Computed values

At the GAM level, Ag2Al2La in P4/nmm (remark: doubtful: it includes the strain energy of another functional's geometry) shows an energy of formation of 0.07 eV per atom.
At the DFT (PBEsol) level, Cu3AgCd2I8 in C2 shows an energy of formation of -0.50 eV per atom.
At the optB88-vdW level, C4NbSiTi2 in Pm (remark: doubtful: it includes the strain energy of another functional's geometry) shows an energy of formation of -0.16 eV per atom.
According to MACE-MPA-0 (machine-learned potential), C4Hf2NbV in C2/m has an energy of formation of -0.73 eV per atom.
At the HSE06 hybrid DFT level, Al5CuPtSr in Imm2 (remark: doubtful: it includes the strain energy of another functional's geometry) shows an energy of formation of -0.61 eV per atom.
At the r2SCAN meta-GGA level, CrN6Ta3Ti4 in C2/m shows an energy of formation of -1.38 eV per atom.
According to DFT-LDA, Al2Cu3In3Ni2 in Cm (remark: doubtful: it includes the strain energy of another functional's geometry) has an energy of formation of -0.20 eV per atom.
At the N12 level, CdMgSe2 in Cm shows an energy of formation of -0.78 eV per atom.
At the HSE06 hybrid DFT level, AlCu5Zn2 in I4/mmm (remark: doubtful: it includes the strain energy of another functional's geometry) shows an energy of formation of -0.14 eV per atom.
According to DFT-LDA, Na2CdSTe in P3m1 (remark: doubtful: it includes the strain energy of another functional's geometry) has an energy of formation of -0.87 eV per atom.
At the MACE-MPA-0 (machine-learned potential) level, GeNi2Pd2Sn in P-1 shows an energy of formation of -0.36 eV per atom.
At the AM05 level, CoPtCu2 in I4/mmm (remark: doubtful: it includes the strain energy of another functional's geometry) shows an energy of formation of 0.08 eV per atom.